Simulation summary

Calculations on the (010) surface plane of AuAgS$_{2}$ in C2/m (5.4 Å film) with LDA (remark: doubtful: it includes the strain energy of another functional's geometry) yield a surface formation energy of 1.2 J/m².
Calculations on the (010) surface of RuSbAs in P21/c (6.4 Å film) with LDA (remark: doubtful: it includes the strain energy of another functional's geometry) yield a surface formation energy of 1.4 J/m².
Calculations on the (001) surface plane of CuZrHfSi$_{4}$ in Cmcm (7.3 Å film) with MACE-MPA-0 (machine-learned potential) yield a surface formation energy of 1.8 J/m².
With LDA, we obtain for the (11$\bar{2}$0) surface plane of CuBaSi in P$\bar{6}$m2 (6.2 Å film) (remark: doubtful: it includes the strain energy of another functional's geometry) a surface formation energy of 0.9 J/m².
Calculations on the (11$\bar{2}$0) surface plane of Al$_{2}$Ga$_{3}$PSb$_{4}$ in R3m (8.5 Å film) with r2SCAN+SOC (remark: doubtful: it includes the strain energy of another functional's geometry) yield a surface formation energy of 0.6 J/m².
Calculations on the (110) surface of TaMo3 in Fm-3m (8.9 Å film) with r2SCAN yield a surface formation energy of 3.0 J/m².
With HISS, we obtain for the (110) surface plane of GaAgPtMg in F$\bar{4}$3m (6.7 Å film) (remark: doubtful: it includes the strain energy of another functional's geometry) a surface formation energy of 1.0 J/m².
With r2SCAN, we obtain for the (001) surface plane of PtRhSr$_{4}$ in C2/c (5.6 Å film) a surface formation energy of 0.4 J/m².